Simulation summary

crystal & system & method & remark & Ga 1s BE shift (initial state only) vs. mean Ga BE of the defect-free film [eV] & Ga 1s binding energy shift without final-state effects, relative to the same atom in the absence of the defect [eV] \\
\hline
amorphous Ga-Zn oxide (Ga:Zn = 2:1) & Ga atom (bonded to 5 O; 3.97 Å from the defect) at an O vacancy (charge +2; the missing O was bonded to 2 Ga and 1 Zn; nearest metals Zn at 2.2 Å, Ga at 2.9 Å, Ga at 3.4 Å, Ga at 3.4 Å and Zn at 3.4 Å) & r2SCAN & not checked against measurements; a learned potential made the glass; includes a lasting rearrangement of the glass; without the cell's charged background, about 0.2 eV higher per unit of positive charge; with the core hole its sign may differ & 0.03 & -0.43 \\
amorphous Ga-Zn oxide (Ga:Zn = 1:1) & Ga atom (bonded to 4 O; 3.32 Å from the defect) at an O vacancy holding one H (charge +1; as H on metal; the missing O was bonded to 2 Ga and 1 Zn; nearest metals Ga at 1.8 Å, Ga at 2.7 Å, Zn at 3.0 Å, Zn at 3.5 Å and Ga at 3.6 Å) & r2SCAN & not checked against measurements; a learned potential made the glass; without the cell's charged background, about 0.2 eV higher per unit of positive charge; with the core hole its sign may differ & 0.10 & -0.27 \\
amorphous In-Ga oxide (In:Ga = 2:1) & Ga atom (bonded to 6 O; 3.66 Å from the defect) at an O vacancy holding two H (charge 0; as two H on metals; the missing O was bonded to 2 In and 2 Ga; nearest metals Ga at 2.0 Å, Ga at 2.0 Å, In at 2.6 Å, In at 2.6 Å and Ga at 3.5 Å) & r2SCAN & not checked against measurements; a learned potential made the glass; with the core hole its sign may differ & -0.31 & 0.00 \\
amorphous Ga-Zn mixed oxide with a molar Ga-to-Zn ratio of 1:2 & Ga atom (bonded to 4 O; 3.22 Å from the defect) at interstitial H (charge +1; as a hydroxyl; nearest metals Zn at 2.3 Å, Zn at 2.4 Å, Ga at 2.6 Å, Zn at 2.7 Å and Zn at 3.1 Å) & r2SCAN & not checked against measurements; a learned potential made the glass; includes a lasting rearrangement of the glass; without the cell's charged background, about 0.2 eV higher per unit of positive charge; with the core hole its sign may differ & 0.61 & 0.12 \\
a-InGaZnO (In:Ga:Zn = 1:4:1) & Ga atom (bonded to 4 O; 3.80 Å from the defect) at interstitial H (charge -1; as H on metal; nearest metals In at 1.7 Å, Ga at 2.6 Å, In at 2.7 Å, Ga at 2.8 Å and Zn at 2.8 Å) & r2SCAN & not checked against measurements; a learned potential made the glass; usually not the lowest form at this charge; without the cell's charged background, about 0.2 eV higher per unit of positive charge; with the core hole its sign may differ & 0.12 & -0.10 \\
amorphous Ga-Zn mixed oxide with a molar Ga-to-Zn ratio of 1:5 & Ga atom (bonded to 4 O; 3.35 Å from the defect) at interstitial H (charge -1; as H on metal; nearest metals Zn at 1.6 Å, Zn at 1.7 Å, Ga at 3.3 Å, Zn at 3.4 Å and Zn at 3.5 Å) & r2SCAN & not checked against measurements; a learned potential made the glass; usually not the lowest form at this charge; includes a lasting rearrangement of the glass; without the cell's charged background, about 0.2 eV higher per unit of positive charge; with the core hole its sign may differ & 0.12 & 0.37 \\
amorphous Ga-Zn mixed oxide with a molar Ga-to-Zn ratio of 5:1 & Ga atom (bonded to 4 O; to 5 O without the defect; 2.44 Å from the defect) at an O vacancy (charge +2; the missing O was bonded to 2 Ga and 1 Zn; nearest metals Zn at 2.2 Å, Ga at 2.4 Å, Ga at 2.9 Å, Zn at 3.3 Å and Ga at 3.3 Å) & r2SCAN & not checked against measurements; a learned potential made the glass; includes a lasting rearrangement of the glass; without the cell's charged background, about 0.2 eV higher per unit of positive charge; with the core hole its sign may differ & 0.00 & -0.01 \\
amorphous In-Ga-Zn oxide (In:Ga:Zn = 1:2:1) & Ga atom (neighbours O at 1.82, 1.87, 1.99, 2.01 and 2.03 Å; nearest metal In at 3.12 Å; 2.8 Å from the defect) at interstitial H (charge +1; as a hydroxyl; nearest metals Zn at 2.3 Å, In at 2.4 Å, Ga at 2.6 Å, In at 2.6 Å and Ga at 2.8 Å) & r2SCAN & not checked against measurements; a learned potential made the glass; without the cell's charged background, about 0.2 eV higher per unit of positive charge; with the core hole its sign may differ & 0.07 & 0.42 \\
amorphous In-Ga mixed oxide with a molar In-to-Ga ratio of 1:2 & Ga atom (bonded to 4 O; 3.97 Å from the defect) at an O vacancy holding one H (charge +1; as H on metal; the missing O was bonded to 1 In and 2 Ga; nearest metals Ga at 1.7 Å, In at 2.2 Å, Ga at 2.4 Å, In at 3.2 Å and Ga at 3.6 Å) & r2SCAN & not checked against measurements; a learned potential made the glass; without the cell's charged background, about 0.2 eV higher per unit of positive charge; with the core hole its sign may differ & -0.01 & 0.09 \\
a-InGaZnO (In:Ga:Zn = 3:1:1) & Ga atom (bonded to 5 O; to 4 O without the defect; 3.36 Å from the defect) at interstitial H (charge +1; as a hydroxyl; nearest metals Zn at 2.3 Å, In at 2.6 Å, In at 2.6 Å, In at 2.6 Å and In at 3.0 Å) & r2SCAN & not checked against measurements; a learned potential made the glass; the structure isn't a minimum in HSE06; includes a lasting rearrangement of the glass; without the cell's charged background, about 0.2 eV higher per unit of positive charge; with the core hole its sign may differ & -0.19 & -0.06 \\
amorphous In-Ga mixed oxide with a molar In-to-Ga ratio of 1:5 & Ga atom (bonded to 5 O; 2.75 Å from the defect) at an O vacancy (charge 0; the missing O was bonded to 3 Ga; nearest metals Ga at 1.4 Å, Ga at 1.7 Å, Ga at 2.8 Å, Ga at 3.1 Å and Ga at 3.3 Å) & r2SCAN & not checked against measurements; a learned potential made the glass; includes a lasting rearrangement of the glass; with the core hole its sign may differ & -0.20 & 0.04 \\
Ga$_2$O$_3$ in the amorphous phase & Ga atom (neighbours O at 1.77, 1.84, 1.89 and 1.93 Å; nearest metal Ga at 3.11 Å; 2.41 Å from the defect) at interstitial H (charge +1; as a hydroxyl; nearest metals Ga at 2.4 Å, Ga at 2.5 Å, Ga at 2.7 Å, Ga at 3.0 Å and Ga at 3.5 Å) & r2SCAN & not checked against measurements; a learned potential made the glass; includes a lasting rearrangement of the glass; without the cell's charged background, about 0.2 eV higher per unit of positive charge; with the core hole its sign may differ & -0.36 & 0.20 \\